Simulation summary

HSE06 ΔSCF on r2SCAN+rVV10 geometries gives an F atom (in F3S; bonded to S; one of 3 alike) of reacted SF6 (split into F3S (on N) and 3 × F (on Al)) on pristine AlN (10-10) facet (coverage 1.08 per nm²) (remark: its lab check passed, but had no case like this; other products may be lower; less sure, as electrons probably drifted into a level that the hole pulls down) a F 1s core ionization energy (relative to the vacuum level of the surface with no adsorbate, calibrated using one experimental peak) of 694.34 eV.

HSE06 ΔSCF on r2SCAN geometries gives an O atom (neighbours Zn at 1.95 Å (which has 5 O), In at 2.02 Å (5 O), In at 2.34 Å (6 O); 1.89 Å from the defect) at an O vacancy (charge +2; the missing O was bonded to 3 In and 1 Ga; nearest metals In at 2.1 Å, In at 2.5 Å, In at 2.5 Å, Ga at 2.8 Å and Ga at 3.7 Å) in a-InGaZnO (In:Ga:Zn = 3:2:1) (remark: not checked against measurements; a learned potential made the glass; without the cell's charged background, about 0.2 eV higher per unit of positive charge) an oxygen 1s core-level binding energy minus its mean value in the film without defects of -0.69 eV.

LAK predicts that Zr5RuSb3 (P63/mcm) (r2SCAN structure) has a specific Sharvin conductance, (0001) plane of 0.454 ×10¹⁵ S/m², a specific Sharvin conductance, (10-10) plane of 0.313 ×10¹⁵ S/m², a specific Sharvin conductance, (11-20) plane of 0.315 ×10¹⁵ S/m² and a specific Sharvin conductance, (10-11) plane of 0.410 ×10¹⁵ S/m².

DFT (r2SCAN) predicts that an O atom (neighbours Zn at 2.02 Å (which has 3 O), Zn at 2.03 Å (4 O), In at 2.16 Å (6 O), In at 2.17 Å (6 O); 2.52 Å from the defect) at an O vacancy (charge 0; the missing O was bonded to 1 Ga and 2 Zn; nearest metals Ga at 1.5 Å, Zn at 1.5 Å, Zn at 2.2 Å, Ga at 3.2 Å and Ga at 3.6 Å) in InGaZnO4 in the amorphous phase (remark: such values missed their lab check; a learned potential made the glass) has a NQCC C_Q for ¹⁷O of -2.79 MHz and an asymmetry ηQ of the quadrupole coupling tensor of 0.69.

transition-state theory on r2SCAN+rVV10 predicts that the reaction O-H* + Hf(OtBu)4 → O-Hf(OtBu)3* + tBuOH (Hf(OtBu)4 = tetrakis(tert-butoxo)hafnium) at a full inhibitor layer of butylphosphonic acid (bound by BuPO3H2 + OH* → PC4H10O3* + H2O; 3.3 per nm²), less one molecule per cell, on OH-terminated amorphous HfO2 (6.7 OH nm⁻²) (1.19 nm² cell, gas at 10 Pa) (remark: not checked against measurements; a surface atom is drawn up, over an unknown barrier; an unconfirmed saddle; crowded by its periodic images; one patch of a glass that a learned potential made; with estimated vibrations) has an Arrhenius activation energy referenced to the adsorbed state at 250 °C of 0.90 eV, a base-10 logarithm of the Arrhenius A factor for reaction from the adsorbed precursor state in s⁻¹ at 250 °C of 12.3 and a log10 of the rate constant from the adsorbed state in s⁻¹ at 250 °C of 3.6.

r2SCAN + T-matrix and Boltzmann transport predicts that Au at the Ge position in zinc-blende GeSi (ordered model, charge -1, no free-carrier scattering) (remark: this method missed its lab check on dopants that give free carriers; rough, as it's largely extrapolated to long waves; rough, as its electronic state depends on the k-points; the real, disordered material conducts heat much less well; sensitive to a small gap between the defect's levels) has a lattice part of the thermal conductivity at 300 K with 1 × 10²¹ defects per cm³ of 7.98 W m-1 K-1.

rev-vdW-DF2 predicts that the adsorbed Ta(NH2)(HF)F4 species on the N-terminated (10-11) facet of ε-phase TaN (remark: this method missed its lab check; some starts fell apart, so it may be short-lived) has a ΔEf [Ta(s), HF(g), NH3(g), H2(g) reference] of -8.75 eV.

r2SCAN ΔSCF on r2SCAN+rVV10 geometries gives a surface Ru atom (bonded to 9 Ru, and to 2 N of the adsorbate; level with the adsorbate-free surface's top heavy atom) beside intact adsorbed N2O on bare Ru(0001) (coverage 0.99 per nm²) (remark: at best metastable, as a reacted form is lower) a Ru 3d5/2 core-electron binding energy (CEBE) from EF on a scale anchored to one measured line of 279.88 eV, a Ru 3d5/2 relative binding energy (substrate line set to zero) of -0.11 eV, an initial-state term of ΔEB(Ru 3d5/2) relative to the substrate line of -0.09 eV and a screening component of the substrate-referenced ruthenium 3d5/2 binding-energy shift of -0.02 eV.

r2SCAN-D4//ωB97X-D3(BJ) predicts that the gas-phase dissociative ionization e⁻ + triaz → (CH3)2CHNNN + iPr⁺ + 2 e⁻ (parent molecule: the neutral radical of the 1,3-diisopropyltriazenido ligand) (remark: not checked against measurements) has a thermodynamic energy threshold E_thr at 0 K of 7.96 eV.

rev-vdW-DF2 predicts that NH2 on Mo(110) with 12.5 preadsorbed CO per nm² (1.12 nm² cell) (remark: this method missed its lab check on clean surfaces) has a ΔE_form (ref. NH3(g) and H2(g)) of -0.59 eV and a change in adsorption energy relative to the clean surface (positive = weaker binding) of 0.65 eV.

r2SCAN ΔSCF on HSE06 geometries gives a C atom (bonded to 4 Si at 1.87 to 1.88 Å; 0.8 Å into the 4H-SiC from the interface) in a stack of SiO2/4H-SiC(11-20) stack (remark: atoms' shifts narrowly missed their lab check; one small model of the interface) a ΔBE(C 1s) vs. the 4H-SiC interior mean of 0.11 eV.

PBE0-D3(BJ) predicts that gaseous Hf(NMe2)3(OiPr) has a permanent dipole moment of 0.59 D, a highest occupied molecular orbital eigenvalue, ε_HOMO of -5.83 eV, a calculated E_gap (HOMO-LUMO) of 5.54 eV, a ZPE correction to the electronic energy of 896.0 kJ/mol, a standard entropy S° at 298 K of 661 J/(mol K) and a harmonic wavenumber of the strongest infrared band of 2963 cm⁻¹.

ωB97M-V//r2SCAN+rVV10 gives the reaction O-H* + SiH3(NiPr2) → O-SiH3* + HNiPr2 (first ligand exchange) on α-cristobalite SiO2(101) with 4.9 single Si-OH groups per nm² (1.63 nm² cell) (remark: not checked against measurements) an adsorption energy of the reactant before it reacts (negative values mean binding) of -0.82 eV, a reaction energy ΔE, separated reactants → separated products of -0.74 eV, a product-complex energy relative to the separated reactants (products adsorbed, not yet desorbed) of -1.23 eV and a ΔE_des of the gaseous product of 0.50 eV.

RPBE on r2SCAN+rVV10 geometries predicts that one V atom on free-standing monolayer 1H-MoS2 with a vacancy of one Mo and three of its S neighbours (cut from the upper face) (remark: the same calculation in r2SCAN+rVV10 missed its lab check) has a binding strength at the deepest site, measured from the isolated atom (positive if bound) of 6.25 eV and a ΔE_min (ref. adatom on pristine sheet) of -4.23 eV.

PBE0-D3(BJ)/SMD//B3LYP-D4 with no outer waters and a literature proton hydration energy predicts that the aqueous equilibrium [Mn(HO2)(H2O)5]²⁺ ⇌ [Mn(O2)(H2O)4]⁺ + H2O + H⁺ (ligand, in any protonation state: peroxide) (remark: the same calculation in ωB97M-V/SMD missed its lab check; the method's mean absolute error on like measurements is 4.1 log units; spin-contaminated) has an ionisation constant pKa at 25 °C of -3.5.

ωB97M-V//ωB97X-D3(BJ) gives gaseous ZrCl3(dmp) (name: trichloro(3-dimethylaminopropyl)zirconium) (remark: not checked against measurements) an IP_vert of 9.18 eV, an AIE of 7.98 eV, an electron affinity (vertical) of 0.42 eV, an adiabatic electron affinity of 0.92 eV and a vertical detachment energy of the anion of 1.28 eV.